Calculations on HgC$_{4}$H$_{10}$S$_{2}$ (space group C2/c) with r²SCAN+D4 yield a crystal lattice energy of 119.3 kJ mol⁻¹.